DFT results

Formula	Symmetry	Case	Theory	Remark	Result
barium aluminum niobate	Fm-3m	Ti-on-Nb substitution, growth conditions giving the lowest defect formation energy	r2SCAN with HSE06 band edges	-	energy of formation for net charge 0 with the electron chemical potential at the VBM 1.58 eV; energy of formation for net charge -1 with the electron chemical potential at the VBM 2.47 eV
hexagonal rubidium magnesium fluoride	P6_3/mmc	S-on-F substitution, 12k position, fractional coordinates 0.17, 0.33, 0.58, growth optimized for forming this defect	r2SCAN with HSE06 band edges	further charges may be stable	energy of formation for net charge +2 with the electron chemical potential at the VBM -1.89 eV
monoclinic hafnium oxide	P2_1/c	N-on-O substitution, Wyckoff site 4e at 0.43, 0.17, 0.66, growth conditions giving the lowest defect formation energy	r2SCAN with HSE06 band edges	-	energy of formation for net charge +3 with the electron chemical potential at the VBM -1.96 eV; energy of formation for net charge +2 with the electron chemical potential at the VBM -0.86 eV; energy of formation for net charge 0 with the electron chemical potential at the VBM 2.42 eV; energy of formation for net charge -1 with the electron chemical potential at the VBM 4.52 eV
V2O3(SeO3)2	P21/c	C on O's site, site 4e at 0.06 0.54 0.84, in the growth that favours it most	r2SCAN+rVV10 with HSE06 band edges	further charges may be stable	energy of formation for net charge +3 with the electron chemical potential at the VBM 0.20 eV
TmAcWO6	P312	Gd on Ac's site, in the growth that favours it most	r2SCAN with HSE06 band edges	-	energy of formation for net charge +1 with the electron chemical potential at the VBM -0.14 eV; energy of formation for net charge 0 with the electron chemical potential at the VBM 0.86 eV
Li2MgSi	P-43m	interstitial Mg, in the growth that favours it most	r2SCAN with HSE06 band edges	further charges may be stable	energy of formation for net charge +2 with the electron chemical potential at the VBM 2.03 eV
C14H13N5O5	P-1	F-on-O substitution, 2i site, fractional coordinates 0.34, 0.68, 0.61, in equilibrium with the competing phases the host would decompose into	r2SCAN+rVV10 with HSE06 band edges	further charges may be stable	energy of formation for net charge +1 with the electron chemical potential at the VBM 0.06 eV
BaZn2(PO4)2	P21/c	Mn on Zn's site, site 4e at 0.43 0.07 0.71, in the growth that favours it most	r2SCAN with HSE06 band edges	-	energy of formation for net charge 0 with the electron chemical potential at the VBM 0.14 eV
La4Si2O7S3	I4_1/amd	La vacancy, 16h site at (0, 0.01, 0.34), under the most favorable growth conditions for the defect	r2SCAN with HSE06 band edges	-	energy of formation for net charge +2 with the electron chemical potential at the VBM 1.89 eV
B-niobium pentoxide	-	P-on-Nb substitution, growth conditions giving the lowest defect formation energy	r2SCAN with HSE06 band edges	-	energy of formation for net charge +4 with the electron chemical potential at the VBM -2.41 eV; energy of formation for net charge +3 with the electron chemical potential at the VBM -0.64 eV; energy of formation for net charge +2 with the electron chemical potential at the VBM 0.01 eV; energy of formation for net charge 0 with the electron chemical potential at the VBM 2.96 eV; energy of formation for net charge -1 with the electron chemical potential at the VBM 7.10 eV; energy of formation for net charge -2 with the electron chemical potential at the VBM 10.63 eV
wadsleyite (magnesium orthosilicate)	-	Tb-on-Mg substitution, Wyckoff site 4e at 0, 0.25, 0.03, growth conditions giving the lowest defect formation energy	r2SCAN with HSE06 band edges	further charges may be stable	energy of formation for net charge +1 with the electron chemical potential at the VBM -2.22 eV; energy of formation for net charge -1 with the electron chemical potential at the VBM 10.28 eV
Ba2Nb2O7	Cmc21	interstitial O, in the growth that favours it most	r2SCAN with HSE06 band edges	-	energy of formation for net charge +3 with the electron chemical potential at the VBM -1.56 eV; energy of formation for net charge +1 with the electron chemical potential at the VBM 1.01 eV
rock-salt SrO	Fm-3m	Fe on Sr's site, in the growth that favours it most	r2SCAN with HSE06 band edges	-	energy of formation for net charge +3 with the electron chemical potential at the VBM -2.11 eV; energy of formation for net charge +2 with the electron chemical potential at the VBM -1.96 eV; energy of formation for net charge +1 with the electron chemical potential at the VBM -0.74 eV
InAlSb2	P-4m2	Al self-interstitial, growth conditions giving the lowest defect formation energy	r2SCAN+rVV10 with HSE06 band edges	further charges may be stable	energy of formation for net charge +1 with the electron chemical potential at the VBM 1.24 eV; energy of formation for net charge 0 with the electron chemical potential at the VBM 2.49 eV
Sr2Hf3O8	C2/m	Sr antisite on the Hf site, 4h site at (0, 0.26, 0.5), under the most favorable growth conditions for the defect	r2SCAN with HSE06 band edges	-	energy of formation for net charge -1 with the electron chemical potential at the VBM 5.45 eV; energy of formation for net charge -2 with the electron chemical potential at the VBM 7.13 eV
chalcopyrite CuAlS2	I-42d	Mn on Cu's site, in the growth that favours it most	r2SCAN with HSE06 band edges	-	energy of formation for net charge +1 with the electron chemical potential at the VBM -0.87 eV
Sr4CaO5	I4/m	Ca self-interstitial, growth conditions giving the lowest defect formation energy	r2SCAN with HSE06 band edges	further charges may be stable	energy of formation for net charge +1 with the electron chemical potential at the VBM 2.05 eV
TiSnO4	Cm	Nb-on-Ti substitution, 2a site at x = 0.34, y = 0, z = 0.82, growth conditions giving the lowest defect formation energy	r2SCAN with HSE06 band edges	further charges may be stable	energy of formation for net charge +1 with the electron chemical potential at the VBM -2.85 eV; energy of formation for net charge 0 with the electron chemical potential at the VBM 0.26 eV
rutile tin dioxide	-	Cl-on-O substitution, growth conditions giving the lowest defect formation energy	r2SCAN with HSE06 band edges	further charges may be stable	energy of formation for net charge +1 with the electron chemical potential at the VBM -0.10 eV
As2TeSe2	C2/m	Sn-on-As substitution, most favourable growth environment for this defect, position 4i, (x, y, z) = (0.12, 0, 0.43)	r2SCAN+rVV10 with HSE06 band edges	-	energy of formation for net charge +1 with the electron chemical potential at the VBM 0.45 eV; energy of formation for net charge 0 with the electron chemical potential at the VBM 0.74 eV
ZnAu2F8	P2_1/c	Cl-on-F substitution, Wyckoff site 4e at 0.44, 0.7, 0.28, growth conditions giving the lowest defect formation energy	r2SCAN with HSE06 band edges	-	energy of formation for net charge +1 with the electron chemical potential at the VBM 0.02 eV
K2CdO2	Pbcn	Cl-on-O substitution, growth conditions giving the lowest defect formation energy	r2SCAN with HSE06 band edges	-	energy of formation for net charge +1 with the electron chemical potential at the VBM -0.67 eV; energy of formation for net charge 0 with the electron chemical potential at the VBM 2.00 eV
CuNbO3	P2_1/c	Ti-on-Nb substitution, growth conditions giving the lowest defect formation energy	r2SCAN with HSE06 band edges	further charges may be stable	energy of formation for net charge 0 with the electron chemical potential at the VBM 0.10 eV; energy of formation for net charge -1 with the electron chemical potential at the VBM 1.04 eV
BaSn2O3	C2/c	Sn antisite on the Ba site, growth conditions giving the lowest defect formation energy	r2SCAN with HSE06 band edges	further charges may be stable	energy of formation for net charge 0 with the electron chemical potential at the VBM 0.84 eV